First-principles data

According to DFT (PBEsol), Zn₂CsRbP₂ (P3̄m1) has an enthalpy of formation of -0.42 eV/atom. According to r2SCAN meta-GGA, TaNb2Hg6In3 (Cmmm) has an enthalpy of formation of 0.24 eV/atom. According to DFT (PBEsol), TiPtHg (P4/nmm) has an enthalpy of formation of -0.51 eV/atom. According to r2SCAN+D3(BJ)+SOC, InGaTe3 (Cmc21) has an enthalpy of formation of -0.37 eV/atom. According to HSE06 hybrid DFT, Zn₂HgMgSe₄ (P4̄m2) has an enthalpy of formation of -0.85 eV/atom. According to r2SCAN meta-GGA, Sn₂IrCo₃Sc₆ (I4mm) (remark: doubtful: it relaxed to a cell whose proportions differ from the given one's by over 8%) has an enthalpy of formation of -0.58 eV/atom. According to r2SCAN+SOC, Al₂ZnMg₃Ba₄ (Cm) has an enthalpy of formation of -0.12 eV/atom. At the DFT (PBEsol) level, Al₃N₂P (Imm2) shows an enthalpy of formation of -1.01 eV/atom. At the HSE06 hybrid DFT level, Ga₂In₃N₄As (R3m) shows an enthalpy of formation of -0.03 eV/atom. At the DFT-LDA level, CuAlI4 (I-4) shows an enthalpy of formation of -0.84 eV/atom. At the mBEEF level, Ga₂HgSe₂ (R3̄m) shows an enthalpy of formation of -0.48 eV/atom. According to AM05, Li₃Ba₂Ge (R3̄m) has an enthalpy of formation of -0.12 eV/atom.